Formula & Case & Theory & ⟨Z*⟩ of Ga [e] & ⟨Z*⟩ of Zr [e] & ⟨Z*⟩ of V [e] & ⟨Z*⟩ of O [e] \\
\hline
tetragonal (P42/nmc) ZrO₂ co-doped with 3.12 at.% Ga and 3.12 at.% V (cation basis) & σ = 0, single SQS configuration, Zr₃₀GaVO₆₄ & r²SCAN+rVV10 & 3.39 & 5.45 & 4.92 & -2.69 \\